compound	case	theory	remark	charge state of lowest formation energy for EF from Ev to Ec of monolayer MoS2 [e]
interstitial H near the interface of amorphous HfO2 on monolayer MoS2	4.3 Å into the amorphous HfO2 from interface 1, bonded to 1 Hf + 1 O at charge +1, bonded to 2 Hf at charge -1	r²SCAN+rVV10	one site in one model; shallow levels aren't counted	1